First-principles data

transition-state theory on RPBE//r2SCAN+rVV10 predicts that the reaction O-H* + TaCl5 → O-TaCl4* + HCl (first ligand exchange) on amorphous Ta2O5 with 4.7 OH per nm² (1.27 nm² cell) (remark: r2SCAN+rVV10 missed its lab check on barriers; one patch of a glass that a learned potential made; other bonds change too; the products lie above the transition state) has a log k (base 10, s⁻¹) referenced to the adsorbed state, T = 100 °C of 9.7, a log k (base 10, s⁻¹) referenced to the adsorbed state, T = 200 °C of 10.5, a log k (base 10, s⁻¹) referenced to the adsorbed state, T = 300 °C of 11.1 and a log k (base 10, s⁻¹) referenced to the adsorbed state, T = 400 °C of 11.5. HSE06 hybrid DFT predicts that interstitial F in α-quartz SiO2 (space group P3221) has a shortest F–Si separation, defect charge 0 of 1.61 Å and a shortest F–Si separation, defect charge -1 of 1.72 Å. r2SCAN+rVV10 predicts that Lu-substituted wurtzite AlN (16.7% cation-site substitution) ((0001) layer biaxially strained by +2%, one Al40Lu8N48 quasirandom cell, no configurational averaging) has a V per cation of 22.98 Å^3, a c/a lattice parameter ratio of 1.516, a mean u parameter of 0.3946 and an average biaxial film stress σf (compressive negative) of 6.9 GPa. r2SCAN on r2SCAN+rVV10 geometries predicts that an F atom (bonded to 3 Ru of the surface) of the adsorbed product of the step MoF6 → MoF5* + F* on pristine ruthenium (0001) substrate (areal coverage of 0.99 per square nanometer) (remark: the product may have lower forms) has a F Bader charge (ground state) of -0.65 e, a Bader charge on F in the core-hole state, including the charge of the hole of -0.04 e and a Bader electron gain ΔN of the adsorbate in response to core ionization (overestimates the transferred charge) of 0.45. r2SCAN-D4//ωB97X-D3(BJ) gives the gas-phase dissociative electron attachment e⁻ + SiCpMe3 → SiCpMe2⁻ + CH3 (remark: not checked against measurements) a thermodynamic energy threshold E_thr at 0 K of 2.47 eV. GGA-PBEsol gives tetragonal (P42/nmc) ZrO2 with Ca on 3.12% of the cation sites and compensating vacancies on 1.56% of the O sites (clamped to the polar phase's (001) plane at -1% biaxial strain, in its own lowest orientation, one quasi-random Zr31CaO63 cell) (remark: not checked against measurements) a mean high-frequency relative permittivity of 5.50. HSE06 on r2SCAN geometries gives a Ga atom (neighbours O at 1.86, 1.86, 1.87 and 1.95 Å; nearest metal Ga at 3.05 Å; 4.72 Å from the defect) at an O vacancy (charge +1; the missing O was bonded to 2 Ga and 1 Zn; nearest metals Ga at 1.8 Å, Ga at 2.1 Å, Zn at 2.4 Å, Ga at 2.8 Å and Ga at 3.2 Å) in amorphous Ga-Zn-O with Ga:Zn = 5:1 (remark: not checked against measurements; a learned potential made the glass; this method's Ga and In couplings were 30 to 70% too small in two measured radicals; the isotropic part lacks core polarization; this form is never the stable one in HSE06) an isotropic component of the ⁶⁹Ga hyperfine coupling tensor of 187 MHz, a ⁶⁹Ga hyperfine tensor principal component with the smallest absolute value of 182 MHz, an intermediate-magnitude principal value of the ⁶⁹Ga hyperfine tensor of 183 MHz and a principal ⁶⁹Ga HFCC (largest in magnitude) of 195 MHz. r2SCAN+rVV10 predicts that carbon (C) (space group P6_3/mmc) (graphitic lattice, [2-1-10] shear loading on (0001), otherwise stress-free) has a relative volume change at 1.4% shear strain of 0.0 %, a relative volume change at 3.5% shear strain of 0.1 %, a relative volume change at 7% shear strain of 0.2 %, a relative volume change at 8.8% shear strain of 0.4 %, a relative volume change at 10.1% shear strain of 0.5 % and a relative volume change at 10.5% shear strain of 0.5 %. transition-state theory on HSE06-D3(BJ)//r2SCAN+rVV10 predicts that the reaction N-H* + MoOF4 → N-MoOF3* + HF at a full inhibitor layer of acetic acid (bound by AcOH + NH2* → C2H3O2* + NH3; 4.3 per nm²) on amorphous Si3N4 with 4.3 NH2 and 4.3 NH per nm² (1.16 nm² cell, gas at 10 Pa) (remark: not checked against measurements; its edge-sharing tetrahedra may be unusually reactive; one patch of a glass that a learned potential made; the slab has a lower form; with estimated vibrations) has an Arrhenius-form activation energy for release of the gaseous product from the surface at 400 °C of 0.38 eV and a log10[k_des(product) (s⁻¹)] at 400 °C of 11.4. r2SCAN+rVV10 gives a substrate-free HfO2 film 8 cation layers thick, cut parallel to the (001) plane of the tetragonal P42/nmc crystal (indices in the a, b, c = 3.6, 3.6, 5.2 Å setting, adsorbate-free) (remark: not checked against measurements) a separation of cation layers 1 and 2 (layer 1 outermost, mean of the two faces) of 2.631 Å, a separation of cation layers 2 and 3 (layer 1 outermost, mean of the two faces) of 2.600 Å, a separation of cation layers 3 and 4 (layer 1 outermost, mean of the two faces) of 2.590 Å and a separation of cation layers 4 and 5 (layer 1 outermost, mean of the two faces) of 2.587 Å. RPBE//r2SCAN+rVV10 predicts that originally unterminated anatase TiO2(101) in which 3.4 oxygen atoms per nm² have each been exchanged for 2 bromine (1.16 nm² surface cell) has a ΔE_vac vs. the unmodified surface (referenced to the potential deep in the slab) of 1.04 eV. HSE06 + Boltzmann transport with a constant mean free path predicts that La2 Pb1 Zn5 (space group Cmcm) (r2SCAN-relaxed structure, a < c < b) (remark: the same calculation in r2SCAN missed its lab check; so anisotropic that a polycrystal's value can lie far from the mean) has a nH(295 K) from the magnitude of the mean Hall coefficient of 4.37 ×10²² cm⁻³ and a μ_Hall/ℓ (T = 295 K, MFP ℓ in nm) of 0.529 cm2/V·s. PBE0-D3(BJ)/SMD//B3LYP-D4 with no outer waters predicts that Mn(HO2)2(H2O)4+ + HO2- = Mn(HO2)2(H2O2)(OH)(H2O)2 + H2O (aqueous) (ligand, in any protonation state: peroxide) (remark: the same calculation in ωB97M-V/SMD missed its lab check; the method's mean absolute error on like measurements is 8.8 log units) has a log10 K_assoc at T = 25 °C of 13.8. HSE06 hybrid DFT gives HfO2 in the polar orthorhombic Pca2_1 structure with Si replacing 6.25% of the cations, the dopants filling adjacent (001) cation planes of the polar phase in turn (variable-cell relaxation to zero stress, Hf30Si2O64 supercell) (remark: not checked against measurements) a calculated band-gap energy (counting any defect levels) of 6.09 eV. r2SCAN meta-GGA predicts that the fluorine-on-oxygen substitutional defect in amorphous indium-gallium-zinc oxide (In:Ga:Zn molar ratio of 10:1:1) (site-averaged value) (remark: a learned potential made the glass; not checked against measurements) has an energy of reaction of ½F2 with the oxygen vacancy of charge +2 to give a filled site of charge +1 (Fermi level at the bottom of the conduction band, negative if energetically favourable) of -4.25 eV. PBE0-D3(BJ) gives gaseous Y(guan)3 (guan: N,N'-diisopropyl-2-dimethylamidoguanidinato) an Y-L bond length (L bound through N) of 2.367 Å, a partial charge on the central Y from IAO population analysis of 1.30 e and a net Bader charge on the Y center of 2.21 e.